Simulation summary

* Ba1 Ca2 In4 La1 (R-3m): DFT-r2SCAN principal EFG component Vzz at the Ba site 0.86 ×10²¹ V/m², EFG asymmetry parameter η at the Ba site 0.00, Ba quadrupolar coupling magnitude 4.91 MHz, highest Ba NQR frequency 2.45 MHz, principal EFG component Vzz at the Ca site 0.75 ×10²¹ V/m², EFG asymmetry parameter η at the Ca site 0.00
* Co1 Ni2 W1 (I-4m2): DFT-r2SCAN ε″ (interband, 0.5 eV) 36, ε″ (interband, 0.75 eV) 41, ε″ (interband, 1 eV) 38, ε″ (interband, 1.25 eV) 36, ε″ (interband, 1.5 eV) 33, ε″ (interband, 2 eV) 37
* Ag1 S8 Sn3 Tl2 (R3m): r2SCAN+rVV10 net magnetic moment μ 0.07 μB per atom
* InSnO2F (P4mm): r2SCAN+rVV10 calculated electronic band gap 1.97 eV
* TlAg2IBr2 (P21/m): r2SCAN+rVV10 mean Bader effective charge QB of Tl 0.70 e, mean Bader effective charge QB of Ag 0.36 e, mean Bader effective charge QB of I -0.30 e, mean Bader effective charge QB of Br -0.56 e
* Ag1 Bi4 Pt3 Sr2 (P-4m2): r2SCAN+rVV10 ε″ (interband, 0.5 eV) 56, ε″ (interband, 0.75 eV) 45, ε″ (interband, 1 eV) 28, ε″ (interband, 1.25 eV) 22, ε″ (interband, 1.5 eV) 20, ε″ (interband, 2 eV) 10
* RbBeP (C2/m): r2SCAN+rVV10 shifted to the HSE06 gap absorption threshold for vertical transitions at α = 1 μm⁻¹ 3.05 eV, calculated absorption edge offset above Eg 0.34 eV, absorption threshold for vertical transitions at α = 10 μm⁻¹ 3.10 eV, 589 nm absorption coefficient due to k-conserving transitions 0.00 per μm, theoretical maximum power conversion efficiency of a 0.5 μm thick solar cell from direct absorption 4.6 %
* C4H4O2 (P-1): r2SCAN+rVV10 elastic constant C24 1.3 GPa, elastic constant C25 3.6 GPa, elastic constant C26 5.5 GPa, elastic constant C34 0.8 GPa, elastic constant C35 -1.6 GPa, elastic constant C36 2.2 GPa